Calculated properties

In2GaAlN4 (Amm2), +1% uniaxial strain along [100], other dimensions held
functional: AK13
calculated E_gap: 1.4 eV

CdZrN2 (P3m1)
functional: r²SCAN
cell volume per atom: 14 Å3/atom

ordered CdSe0.25S0.75 (Cmmm)
functional: HSE12
calculated E_gap: 1.1 eV

Sr2CrNbO6 (C2/m), spins ferromagnetic
functional: r²SCAN
max. atomic spin moment ms: 2.734 μ_B

K5AgO2Se (P4/mmm)
functional: LDA
remark: doubtful
reciprocal of the direction-averaged inverse hole effective mass: 2.081 m_0

SnTeS4 (P-1), P-1 order with 50% unlike pairs
functional: HSE06+D3
calculated E_gap: 1.9 eV

Co2FeNiS6 (R3), +1.5% uniaxial strain along [0001]
functional: SevenNet-l3i5 (machine-learned potential)
elastic strain energy: 0.365 meV per atom
uniaxial normal stress (compression negative): 0.583 GPa

Sc4Pd4SnPb (P4/mbm)
functional: r²SCAN
calculated E_gap: 0.0 eV

Ca2LaYIn4Si4 (C2/m)
functional: r²SCAN
mass density: 4.867 g/cm3
average nearest-neighbor distance: 2.788 Å
a-axis length: 19.78 Å
b: 4.359 Å
unit-cell edge length c: 7.505 Å
β (conventional cell): 112.0 degrees

Sn3PtS6Se2 (P3m1)
functional: HSE06+D3(BJ)
calculated minimum direct band gap: 2.184 eV

Mg3Pb4S7 (R-3m)
functional: PBEsol
enthalpy of formation: -0.9 eV/atom

HgO (P3221)
functional: r2SCAN+D3(BJ)
electron effective mass m*: 2.16 m_0

SiSSe (P21/c), +1% uniaxial strain along [001]
functional: rev-vdW-DF2
cell volume per atom: 25 Å3/atom

L-LiTa3O8
functional: MACE-MPA-0 (machine-learned potential)
enthalpy of formation: -3.0 eV/atom

KBe4As3 (P4/mmm)
functional: PBEsol
C13: 20.25 GPa
C33: 71.76 GPa
C44: 21.72 GPa
Poisson's ratio from the Hill-averaged bulk and shear moduli: 0.240
isotropic aggregate VP: 4.930 km/s
transverse acoustic velocity vT in polycrystalline form: 2.883 km/s

NbCo3Ge2 (P4/mmm)
functional: r²SCAN
mean density of states in a window of roughly ±0.2 eV centred on EF: 0.577 states/eV per atom
spin polarization near EF: 15.80 %
max. atomic spin moment ms: 0.798 μ_B

PbMn2F6 (P-31m)
functional: HSE06
remark: doubtful: it includes the strain energy of another functional's geometry
enthalpy of formation: -2.7 eV/atom

Ta3Pd (Cmmm), at 12 GPa
functional: r²SCAN
largest Ta–ligand distance in the first coordination shell: 3.399 Å
change in cell volume: -5.085 %

Ca2Zr3O8 (C2/m)
functional: rigid-ion Morse (force field)
G_VRH: 43.27 GPa
Young's modulus E in the Hill approximation: 115.5 GPa
Poisson's ratio from the Hill-averaged bulk and shear moduli: 0.334
isotropic aggregate VP: 6.432 km/s
transverse acoustic velocity vT in polycrystalline form: 3.209 km/s
ΘD (elastic): 438.1 K

orthorhombic CaZrO3 (Pnma), at 12 GPa
functional: evGW0@r2SCAN
calculated minimum direct band gap: 6.234 eV

PtAgIr6 (P4/mmm)
functional: PBEsol
wavenumber of the lowest-lying optical phonon at the Brillouin zone centre (negative if imaginary): 90.90 cm⁻¹

C6H2B2Cl2O4 (P-1), at 1 GPa
functional: rVV10
remark: doubtful: two programs disagree under rVV10
electron effective mass m*: 1.69 m_0

Ni3Pt9Al4 (Amm2)
functional: r²SCAN
mean density of states in a window of roughly ±0.4 eV centred on EF: 0.661 states/eV per atom

MgY2HfO6 (R-3)
functional: PBEsol
C13: 39.46 GPa
C33: 125.1 GPa
C44: 48.83 GPa
Poisson's ratio from the Hill-averaged bulk and shear moduli: 0.244
isotropic aggregate VP: 5.711 km/s
transverse acoustic velocity vT in polycrystalline form: 3.321 km/s